Computed values

Crystal  Case  Theory  Length of the new Sb-Si bond in the product [Å]  Length of the new H-Si bond in the product [Å]
otherwise Cl-terminated Si(001)-(2×1)  reaction SbH3(g) → SbH2* + H* (dissociative adsorption) at the two atoms of one dimer (bare Si and bare Si), 2.36 nm² cell  r2SCAN+rVV10  2.61  1.49